Ga2BN2P (Imm2) was studied in DFT (LDA), where its mh* (harmonic average over directions) equals 0.355 m0.
lithium aluminum gallium sulfide (Li3AlGa2S6) (Cm) was studied in DFT (LDA), where its volume equals 17.0 A^3/atom.
The (010) surface of HfO2 (Pmn21) (10.2 Å film) was studied in DFT (LDA), where its ionisation energy equals 7.98 eV.
Within DFT (PBEsol), the (110) surface of PbSn2SSe2 (I4/mmm) (8.9 Å film) is found to have an electron affinity χ of 3.77 eV.
The (11-20) facet of copper bismuth sulfide (CuBiS2) (R-3m) (8.3 Å film) was studied in hybrid DFT (HSE06), where its calculated band-gap energy equals 2.43 eV. In the lab, bulk CuBiS2 (Pnma) shows a band gap of 1.65 eV (approximate value).
Within DFT (PBEsol), the (100) facet of melilite-type Be2Y2SiO7 (3.6 Å film) is found to have a surface energy of 1.37 J m⁻².
Sb substituting for Te in MnTe (I-4m2) (1 in 16) was studied in r2SCAN+SOC (remark: doubtful), where its total spin moment per cell equals 0.002 Bohr magnetons, its largest local spin magnetic moment μ_spin equals 4.258 Bohr magnetons and its largest magnitude of the atomic orbital moment μL equals 0.024 Bohr magnetons.
Within r2SCAN+D3(BJ)-ATM, the (110) facet of Hf-Mo-Ru compound Hf5MoRu4 (P4/mmm) (9.1 Å film) is found to have an electron work function of 4.43 eV.
AgAlSTe (I212121) was studied in DFT (r2SCAN), where its calculated band-gap energy equals 1.47 eV.
Within DFT (PBEsol), the (11-20) facet of cesium mercury indium chloride (CsHgInCl6) (P312) (6.8 Å film) is found to have an electron affinity χ of 4.15 eV.
The neutral H interstitial (H_i) in uranium bismuth telluride (UBiTe) (P4/nmm) (24-atom cell) was studied in DFT (PBEsol), where its average DOS within approximately ±0.4 eV of the Fermi level equals 2.118 states/eV per atom, its DOS spin polarization near EF equals 86.80 %, its total spin moment per cell equals 20.46 Bohr magnetons and its largest local spin magnetic moment μ_spin equals 2.409 Bohr magnetons.
Within DFT (PBEsol), the (10-10) facet of Ba3Se2Po (P-3m1) (12.3 Å film) is found to have an ionisation energy of 3.82 eV.
A neutral Ba vacancy (next to 5 Ag and 2 Ga) in Ba4Ag3Ga (Pmm2) (32-atom cell) was studied in mBEEF, where its average DOS within approximately ±0.4 eV of the Fermi level equals 0.783 states/eV per atom.
A Nb atom occupying a Sc lattice site (Nb_Sc) in Y-Sc-Rh-Ni compound YScRhNi (F-43m) (1 in 8) was studied in SevenNet-0 (machine-learned potential), where its ΔE_sub equals 1.12 eV.
Within PBEsol+DMFT, Lu2MnSe4 (I41/amd) is found to have a largest persistent d-electron local moment in the paramagnet of 4.789 Bohr magnetons and a max. instantaneous d moment of 4.811 Bohr magnetons.
Within r2SCAN+SOC, an Al atom occupying a Pd lattice site (Al_Pd) (4-fold site) in Fe2P-type Pd2Ge (8.33% Al) is found to have an average DOS within approximately ±0.4 eV of the Fermi level of 0.272 states/eV per atom.